First-principles data

Calculations on near-interfacial H_i defect in an a-HfO2/a-InGa3Zn2O8 stack (d = 0.2 Å from interface 1 into a-InGa3Zn2O8, bonding: 1 O (q = +1), 1 Hf + 1 Zn (q = -1)) with r²SCAN (remark: one site in one model; one charge is only metastable; the same calculation in HSE06 missed its lab check) yield an ε(+1/0) − E_VBM, a-InGa3Zn2O8 of 4.70 eV and an ε(+1/-1) − E_VBM, a-InGa3Zn2O8 of 3.11 eV. With HISS, we obtain for vacant O site near the boundary between non-crystalline Al2O3 and non-crystalline InGa3Zn2O8 (depth in a-Al2O3 = 0.4 Å, relative to interface 2) (remark: one site in one model; one charge is only metastable; includes a wider rearrangement of the stack; a lower structure may be missing; the same calculation in HSE06 missed its lab check) an ε(+2/+1) − E_VBM, a-InGa3Zn2O8 of 5.54 eV.